Calculated properties

With optPBE-vdW, we obtain for Hg substituting for Na in NaAgF2 in R-3m (1 in 7) (remark: doubtful: it includes the strain energy of another functional's geometry) an energy of substitution of 4.69 eV.